With HSE06, we obtain for SnRbPO4 (space group P21/m) a calculated E_gap of 4.47 eV.

Calculations on NiAs-type TiAs (space group P63/mmc) with r2SCAN yield a Fermi-level DOS projected onto Ti 3d orbitals (per eV per Ti atom) of 1.47, a Fermi-level DOS projected onto As 4s orbitals (per eV per As atom) of 0.003 and a Fermi-level DOS projected onto As 4p orbitals (per eV per As atom) of 0.049.

In the lab, SnSe (Pnma) shows a band gap of 0.9 eV (indirect). Calculations on SnSe (space group Fmm2) with r²SCAN+rVV10 yield a calculated band gap including spin-orbit coupling of 0.00 eV.

With r²SCAN+U, we obtain for Ca2Mn2O7 (space group P-1) a shear modulus of 41.2 GPa, a Young's modulus E of 105 GPa, a Poisson coefficient of 0.28, a density ρ of 3.58 g/cm^3, a modulus of hydrostatic compression of 70.1 GPa and an elastic anisotropy (universal index) of 1.5.

Calculations on Ru3TaZr2 (space group Cmmm) with r2SCAN yield a formation energy per atom of -0.59 eV/atom.

With r2SCAN, we obtain for Fr2SbF8 (space group C2/m) a convex hull distance ΔE_hull of 45 meV atom⁻¹, a density ρ of 4.39 g/cm^3 and a formation energy with SOC of -2.517 eV/atom.

Calculations on LaK2AtO6 (space group Fm-3m) with r2SCAN yield a 3p orbital population per K atom (occupied states) of 6.0, a DOS-weighted average of E − E_VBM over occupied K 3p states of -11.66 eV, a 5d orbital population per La atom (occupied states) of 1.3, a DOS-weighted average of E − E_VBM over occupied La 5d states of -2.48 eV, a 4f orbital population per La atom (occupied states) of 0.3 and a DOS-weighted average of E − E_VBM over occupied La 4f states of -1.50 eV.

Experimentally, Ni3As2 (tetragonal) has a density of 7.86 g/cm³ (273 K). Calculations on Ni3As2 (space group Ibam) with r2SCAN yield a shear modulus of 58.3 GPa, a Young's modulus E of 154 GPa, a Poisson coefficient of 0.32, a density ρ of 8.20 g/cm^3, a modulus of hydrostatic compression of 146 GPa and an elastic anisotropy (universal index) of 0.79.

With r2SCAN, we obtain for ScTiIrCu (space group F-43m) an ε2^inter(3 eV) of 8.7 and an ε2^inter(5 eV) of 13.

With r2SCAN, we obtain for In3IrLa3Ge2 (space group P-62m) a L* value of 76, a redness (a*) of 1, a CIE b* of -2 and a CIELAB chroma of 3.

Calculations on SiS2 (space group P21/c) with r²SCAN+rVV10 yield an average Bader charge of Si of 2.69 e and an average Bader charge of S of -1.34 e.

Calculations on Tl2LiRb3F9 (space group P-3m1) with r2SCAN yield a 2p orbital population per F atom (occupied states) of 5.7 and a centroid of the occupied F 2p PDOS (EF = 0) of -4.71 eV.